## CdHgS4Zn2 (space group P3m1, trigonal)
r²SCAN results
cell volume per atom: 22.5 Å³/atom

## AlNbO4 (space group I41md, tetragonal), +2.25% shear deformation between [001] and [100]
GGA-PBEsol results
remark: without LO-TO splitting
ω_max(Γ): 848 cm-1

## H6PdRb2 (space group Fm-3m, cubic)
r2SCAN+D3(BJ)-ATM results
lowest zone-center optical phonon frequency (negative if imaginary): 79.47 cm-1
mean electronic dielectric constant ε∞: 2.695
static refractive index n(0) averaged over directions: 1.642
ne − no: 0.000

## MoP2 (space group C2/m, monoclinic), biaxially strained by -3% in the (001) plane
GGA-PBEsol results
cell volume per atom: 13.7 Å³/atom

## Ag8B3C (space group Pm-3m, cubic)
HISS results
theoretical VBM–CBM gap: 0.00 eV

## BrNTi (space group R-3m, rhombohedral)
r2SCAN+D3(BJ) results
theoretical VBM–CBM gap: 0.78 eV

## AsPZr2 (space group R3m, rhombohedral)
HSE12s results
N(E) within ~0.2 eV of EF: 0.130 states/eV per atom

## Al2Ga2NSb3 (space group Cm, monoclinic)
GGA-PBEsol results
lowest zone-center optical phonon frequency (negative if imaginary): 41.78 cm-1